{"formula": "ordered In0.75Al0.25P(100)", "sg": "No. 215", "case": "a half layer of In termination above 2 P, from the bulk band edges", "xc": "hybrid DFT (HSE06)", "IP [eV]": 5.2}